ωB97M-V//ωB97X-D3(BJ) gives the breakup of a free Hf(NCO) molecule into atomic hafnium and NCO⁻ on electron capture (remark: not checked against measurements; an atom's spin-orbit lowering may be too small) a 0 K thermochemical threshold energy of 1.75 eV.
ωB97M-V//ωB97X-D3(BJ) predicts that the gas-phase ion-pair formation e⁻ + TaH2F2 → TaH2F⁺ + F⁻ + e⁻ (remark: not checked against measurements) has a 0 K thermochemical threshold energy of 11.23 eV.